First-principles data

## L12 PtNi3 in Pm-3m, W substituting for Pt, 1 in 8
SCAN+rVV10 results
remark: doubtful: it includes the strain energy of another functional's geometry
energy of substitution: 1.01 eV

## Na<sub>2</sub>Al<sub>2</sub>SSe<sub>3</sub> in C2, bromine-on-sulfur substitution (BrS), 1 out of 6
MACE-MPA-0 (machine-learned potential) results
energy of substitution: 0.76 eV

## YScPt intermetallic in P31m, hafnium-on-yttrium substitution (HfY), 1 out of 9
r2SCAN results
energy of substitution: 0.59 eV

## zirconium oxide (Zr<sub>4</sub>O) in R-3, chlorine-on-oxygen substitution (ClO) (site 1 of 2), 1 out of 6
vdW-DF2 results
energy of substitution: 5.03 eV

## TiV3C2P2 in P3m1, Se substituting for P (next to 3 Ti and 3 V), 1 in 8
MACE-MPA-0 (machine-learned potential) results
energy of substitution: 0.16 eV

## K3NaAu2Sb2 in Pm, Cd substituting for Au, 1 in 8
HSE06 results
remark: doubtful
energy of substitution: 1.02 eV

## indium gallium aluminum nitride (In<sub>4</sub>Ga<sub>3</sub>AlN<sub>8</sub>) in Cmm2, lead-on-indium substitution (PbIn) (site 3 of 3), 1 out of 8
LDA results
remark: doubtful: it includes the strain energy of another functional's geometry
energy of substitution: 2.15 eV

## MgLaPd<sub>2</sub>Ga intermetallic in I-4m2, calcium-on-lanthanum substitution (CaLa), 1 out of 5
HSE06 results
energy of substitution: 0.50 eV

## calcium lanthanum niobium oxide (Ca<sub>2</sub>LaNbO<sub>6</sub>) in Pc, chlorine-on-oxygen substitution (ClO) (site 6 of 6), 1 out of 24
r²SCAN+rVV10 results
energy of substitution: 3.28 eV

## titanium oxide (Ti<sub>6</sub>O<sub>7</sub>) in C2/m, nitrogen-on-oxygen substitution (NO) (site 3 of 4), 1 out of 14
PBEsol results
energy of substitution: 2.71 eV

## zircon-type ScVO<sub>4</sub> in I4<sub>1</sub>/amd, selenium-on-vanadium substitution (Se<sub>V</sub>), 1 out of 6
AM05 results
remark: doubtful: it includes the strain energy of another functional's geometry
energy of substitution: 9.06 eV

## zinc telluride (ZnTe) in P6<sub>4</sub>22, gold-on-zinc substitution (AuZn), 1 out of 12
r2SCAN results
remark: doubtful
energy of substitution: 1.17 eV

## Hf2Zr3C2N3 in R3m, F substituting for C (next to 3 Hf and 3 Zr), 1 in 8
vdW-DF-cx results
remark: doubtful: it includes the strain energy of another functional's geometry
energy of substitution: -1.80 eV

## NbMoCr<sub>4</sub> intermetallic in F-43m, vanadium-on-molybdenum substitution, 1 out of 4
HSE06 results
remark: doubtful: it includes the strain energy of another functional's geometry
energy of substitution: -0.40 eV

## scandium selenide (Sc<sub>5</sub>Se<sub>4</sub>) in I4/m, bromine-on-selenium substitution (BrSe), 1 out of 12
HSE06 results
energy of substitution: 1.68 eV

## hafnium iron nitride (Hf<sub>3</sub>FeN) in Cmcm, aluminum-on-iron substitution (AlFe), 1 out of 6
r2SCAN results
energy of substitution: -0.43 eV

## Ca3SiO in Imma, P substituting for O, 1 in 6
PBEsol results
energy of substitution: 6.08 eV

## SrRh<sub>2</sub>Ga<sub>2</sub> intermetallic in Cmme, aluminum-on-gallium substitution (AlGa) (4-fold site), 1 out of 12
r2SCAN results
energy of substitution: -0.17 eV

## hafnium zirconium nitride (Hf<sub>3</sub>ZrN<sub>2</sub>) in C2/m, fluorine-on-nitrogen substitution (FN) (next to 4 Hf and 2 Zr), 1 out of 12
SOGGA results
remark: doubtful: it includes the strain energy of another functional's geometry
energy of substitution: 0.78 eV

## LiSbS in P2<sub>1</sub>/m, selenium-on-sulfur substitution (SeS), 1 out of 8
MACE-MPA-0 (machine-learned potential) results
energy of substitution: 0.26 eV

## molybdenum nickel silicide (MoNi<sub>2</sub>Si<sub>3</sub>) in R3m, arsenic-on-silicon substitution (AsSi) (site 2 of 3), 1 out of 12
PBEsol results
energy of substitution: 0.80 eV

## lithium scandium rhodium antimonide (LiScRhSb) in F-43m, palladium-on-rhodium substitution (PdRh), 1 out of 8
MS0 results
remark: doubtful: it includes the strain energy of another functional's geometry
energy of substitution: 0.98 eV

## AsP, Zn substituting for As in a sheet, 1 in 16
PBEsol results
energy of substitution: 0.99 eV

## CaYO<sub>2</sub>Cl in C2/m, sulfur-on-chlorine substitution (SCl), 1 out of 6
r²SCAN+D3(BJ)-ATM results
remark: doubtful: it includes the strain energy of another functional's geometry
energy of substitution: 3.15 eV

## Ga3NAs2 in C2221, Ge substituting for Ga (next to 2 N), 1 in 12
PBEsol results
remark: doubtful: it relaxed to a cell whose proportions differ from the given one's by over 8%
energy of substitution: 1.32 eV

## calcium carbide (CaC<sub>6</sub>) in P6<sub>3</sub>/mmc, lanthanum-on-calcium substitution (LaCa), 1 out of 8
PBEsol results
remark: doubtful
energy of substitution: -0.42 eV

## BeZnTe2 in I-42d, boron atom occupying a zinc lattice site, 1 in 8
r²SCAN+D4 results
energy of substitution: 3.72 eV

## Bi<sub>4</sub>Sb<sub>2</sub>S<sub>2</sub>Te<sub>7</sub> in P1, cadmium-on-bismuth substitution (CdBi) (site 3 of 4), 1 out of 8
HSE06+D3(BJ) results
remark: doubtful: it includes the strain energy of another functional's geometry
energy of substitution: 0.13 eV

## β-NaFeO2-type ZnGeN<sub>2</sub>, gold-on-zinc substitution (AuZn), 1 out of 8
optB88-vdW results
remark: doubtful: it includes the strain energy of another functional's geometry
energy of substitution: 4.12 eV

## Pd<sub>5</sub>Al<sub>6</sub> intermetallic in C2/m, silicon-on-aluminum substitution (SiAl) (12-fold site), 1 out of 30
GAM results
remark: doubtful: it includes the strain energy of another functional's geometry
energy of substitution: 0.10 eV

## WSnS<sub>2</sub>Se<sub>2</sub> in P-6m2, lead-on-tin substitution (PbSn), 1 out of 4
optB88-vdW results
energy of substitution: 0.28 eV

## A15 V<sub>3</sub>Ir, lead-on-vanadium substitution (Pb<sub>V</sub>), 1 out of 24
N12 results
remark: doubtful: it includes the strain energy of another functional's geometry
energy of substitution: 2.53 eV